According to HSE12s, tetragonal MoPd₉Ag₂ in P4/mmm has an average DOS within approximately ±0.4 eV of the Fermi level of 0.605 states/eV per atom. At the PET-OMat-S (machine-learned potential) level, monoclinic GdCoC₂ in Cc shows a mean atomic volume of 12.5 A^3/atom.